Calculated properties

* Fr2LiNa3P2 (Pm): HSE06 E_mix (ref. FrNa2P and FrLi2P, both Pmmn) 29.87 meV/atom